crystal & symmetry & method & result \\
\hline
InFeMnV & #216 & PBEsol+DMFT & largest local d moment surviving at long times in the paramagnet 1.136 μ_B; highest instantaneous on-site magnetic moment of the d electrons 2.283 μ_B; mass enhancement m*/m 1.981 \\
RuTa3 & #123 & r²SCAN & D(E) averaged from about 0.2 eV below to about 0.2 eV above EF 0.375 states/eV per atom; Fermi velocity averaged over the Fermi surface 6.191 10⁵ m/s \\